DFT results

| Formula | System | Theory | Wavenumber of the lowest-lying optical phonon at the Brillouin zone centre (negative if imaginary) [cm⁻¹] |
|---|---|---|---|
| HfZrO4 | sheet, -1% uniaxial strain in its plane, at right angles to a shortest lattice vector | PET-MAD-S 1.6 (machine-learned potential) | 54.42 |